CaAg₃Ga₂ (Cmmm, orthorhombic) | r²SCAN | optical absorption per unit volume of a small spherical particle in water between 400 and 700 nm 20 μm²/μm³ | optical absorption per unit volume of a small spherical particle in water between 700 and 1350 nm 4.6 μm²/μm³
NaBa2OsO6 (Fm-3m) | r²SCAN | optical absorption per unit volume of a small spherical particle in water between 400 and 700 nm 6.8 μm²/μm³ | optical absorption per unit volume of a small spherical particle in water between 700 and 1350 nm 0.18 μm²/μm³
CaAuIn (P-62m) | r²SCAN | optical absorption per unit volume of a small spherical particle in water between 400 and 700 nm 23 μm²/μm³ | optical absorption per unit volume of a small spherical particle in water between 700 and 1350 nm 5.3 μm²/μm³
Ta6MnIn (Pm-3) | r²SCAN | optical absorption per unit volume of a small spherical particle in water between 400 and 700 nm 14 μm²/μm³ | optical absorption per unit volume of a small spherical particle in water between 700 and 1350 nm 3.3 μm²/μm³
Ca₂Ni₃Zn₂ (C2/m, monoclinic) | r²SCAN | optical absorption per unit volume of a small spherical particle in water between 400 and 700 nm 18 μm²/μm³ | optical absorption per unit volume of a small spherical particle in water between 700 and 1350 nm 5.4 μm²/μm³
SrMg₈Rh₄ (I4/mmm, tetragonal) | r²SCAN | optical absorption per unit volume of a small spherical particle in water between 400 and 700 nm 22 μm²/μm³ | optical absorption per unit volume of a small spherical particle in water between 700 and 1350 nm 6.5 μm²/μm³
BaLa₈Co₄ (I4/m, tetragonal) | r²SCAN | optical absorption per unit volume of a small spherical particle in water between 400 and 700 nm 16 μm²/μm³ | optical absorption per unit volume of a small spherical particle in water between 700 and 1350 nm 5.1 μm²/μm³
LaZr2Zn (P4mm) | r²SCAN | optical absorption per unit volume of a small spherical particle in water between 400 and 700 nm 16 μm²/μm³ | optical absorption per unit volume of a small spherical particle in water between 700 and 1350 nm 3.8 μm²/μm³
Sc₄Pt₂Ga₅ (P2/m, monoclinic) | r²SCAN | optical absorption per unit volume of a small spherical particle in water between 400 and 700 nm 18 μm²/μm³ | optical absorption per unit volume of a small spherical particle in water between 700 and 1350 nm 4.2 μm²/μm³
HfRhPdZn (I-4m2) | r²SCAN | optical absorption per unit volume of a small spherical particle in water between 400 and 700 nm 15 μm²/μm³ | optical absorption per unit volume of a small spherical particle in water between 700 and 1350 nm 4.3 μm²/μm³
Ta2CuGa3 (P63/mmc) | r²SCAN | optical absorption per unit volume of a small spherical particle in water between 400 and 700 nm 11 μm²/μm³ | optical absorption per unit volume of a small spherical particle in water between 700 and 1350 nm 4.5 μm²/μm³
Y₃Cu₄Sn₂Si₂ (Immm, orthorhombic) | r²SCAN | optical absorption per unit volume of a small spherical particle in water between 400 and 700 nm 13 μm²/μm³ | optical absorption per unit volume of a small spherical particle in water between 700 and 1350 nm 4.9 μm²/μm³
PdAu₂O₄ (P4/ncc, tetragonal) | r²SCAN | optical absorption per unit volume of a small spherical particle in water between 400 and 700 nm 13 μm²/μm³ | optical absorption per unit volume of a small spherical particle in water between 700 and 1350 nm 5.0 μm²/μm³
PaCu4Al2 (I4/mmm) | r²SCAN | optical absorption per unit volume of a small spherical particle in water between 400 and 700 nm 13 μm²/μm³ | optical absorption per unit volume of a small spherical particle in water between 700 and 1350 nm 4.2 μm²/μm³
BaPt₅Ge₂ (Immm, orthorhombic) | r²SCAN | optical absorption per unit volume of a small spherical particle in water between 400 and 700 nm 18 μm²/μm³ | optical absorption per unit volume of a small spherical particle in water between 700 and 1350 nm 5.2 μm²/μm³
Ti₄NbIr₅ (P4/mmm, tetragonal) | r²SCAN | optical absorption per unit volume of a small spherical particle in water between 400 and 700 nm 8.1 μm²/μm³ | optical absorption per unit volume of a small spherical particle in water between 700 and 1350 nm 4.7 μm²/μm³
Sr₂Cu₆Zn₃ (R3̄c, rhombohedral) | r²SCAN | optical absorption per unit volume of a small spherical particle in water between 400 and 700 nm 23 μm²/μm³ | optical absorption per unit volume of a small spherical particle in water between 700 and 1350 nm 4.9 μm²/μm³
Pd₈Ga₂Al (Immm, orthorhombic) | r²SCAN | optical absorption per unit volume of a small spherical particle in water between 400 and 700 nm 17 μm²/μm³ | optical absorption per unit volume of a small spherical particle in water between 700 and 1350 nm 5.0 μm²/μm³
Ag5Ga3 (P-4m2) | r²SCAN | optical absorption per unit volume of a small spherical particle in water between 400 and 700 nm 12 μm²/μm³ | optical absorption per unit volume of a small spherical particle in water between 700 and 1350 nm 2.2 μm²/μm³
YPd₂P₂ (P4/nmm, tetragonal) | r²SCAN | optical absorption per unit volume of a small spherical particle in water between 400 and 700 nm 17 μm²/μm³ | optical absorption per unit volume of a small spherical particle in water between 700 and 1350 nm 6.7 μm²/μm³
Hf₃Zr₂Pt₂ (C2/m, monoclinic) | r²SCAN | optical absorption per unit volume of a small spherical particle in water between 400 and 700 nm 15 μm²/μm³ | optical absorption per unit volume of a small spherical particle in water between 700 and 1350 nm 4.8 μm²/μm³
TaV2Mo2 (R-3m) | r²SCAN | optical absorption per unit volume of a small spherical particle in water between 400 and 700 nm 11 μm²/μm³ | optical absorption per unit volume of a small spherical particle in water between 700 and 1350 nm 3.5 μm²/μm³
YFeBN (P4/nmm, tetragonal) | r²SCAN | optical absorption per unit volume of a small spherical particle in water between 400 and 700 nm 17 μm²/μm³ | optical absorption per unit volume of a small spherical particle in water between 700 and 1350 nm 8.8 μm²/μm³
FeRhPtZn (F-43m) | r²SCAN | optical absorption per unit volume of a small spherical particle in water between 400 and 700 nm 10 μm²/μm³ | optical absorption per unit volume of a small spherical particle in water between 700 and 1350 nm 4.9 μm²/μm³